Computed values

Formula  System  Method  Mean bond length from W to the ligand's alcohol O [Å]  Mean bond length from W to the ligand's carboxyl O [Å]  Mean bond length from W to oxo [Å]  Number of hydrogen bonds donated to the outer waters  Number of hydrogen bonds accepted from the outer waters
aqueous species WO3(C3H4O3)²⁻  trigonal bipyramidal, singlet, ligand bound by 1 alcohol O and 1 carboxyl O; ligand, in any protonation state: L-lactate  B3LYP-D4/C-PCM with 12 explicit outer waters  1.980  2.250  1.774  0.00  9